Simulation summary

## NdNiAl (P-62m, hexagonal)
r2SCAN meta-GGA results
shear modulus: 37 GPa
Young modulus: 97 GPa

## Ga2WN4 (R-3, rhombohedral)
r2SCAN+rVV10 results
shear modulus: 54 GPa
Young modulus: 147 GPa

## YNiZn11 (C2/m, monoclinic)
r2SCAN meta-GGA results
shear modulus: 52 GPa
Young modulus: 133 GPa

## Cu7Sn6 (R32, rhombohedral)
r2SCAN meta-GGA results
shear modulus: 46 GPa
Young modulus: 118 GPa

## BiS (P-3m1)
r2SCAN+rVV10 results
shear modulus: 18 GPa
Young modulus: 46 GPa

## Sm2HfN3 (C2/c, monoclinic)
r2SCAN meta-GGA results
shear modulus: 131 GPa
Young modulus: 318 GPa

## Pb3Zr2TiO12 (P2/c)
r2SCAN+rVV10 results
shear modulus: 57 GPa
Young modulus: 150 GPa

## Ag3Al5S9 (P1, triclinic)
r2SCAN meta-GGA results
shear modulus: 21 GPa
Young modulus: 55 GPa

## LiMo3O2N2 (P21/m)
r2SCAN meta-GGA results
shear modulus: 132 GPa
Young modulus: 331 GPa

## ZrNi4Sn (F-43m)
r2SCAN meta-GGA results
shear modulus: 71 GPa
Young modulus: 188 GPa

## Pd5Pb2Ge (Pbam)
r2SCAN meta-GGA results
shear modulus: 19 GPa
Young modulus: 53 GPa

## ordered InTe0.5S0.5 (R3m, rhombohedral)
r2SCAN meta-GGA results
shear modulus: 11 GPa
Young modulus: 28 GPa